Formula, Symmetry, System, Theory, Remark, Result
Sr2GeAsSb, P-1, "Ga substituting for Ge, 1 in 6", vdW-DF2, -, density of states within about 0.4 eV of the Fermi level 0.187 states/eV per atom
AlCu2Ba, No. 59, "(010) face, 13.9 Å film", HSE12, doubtful: it includes the strain energy of another functional's geometry, surface energy 0.82 J/m2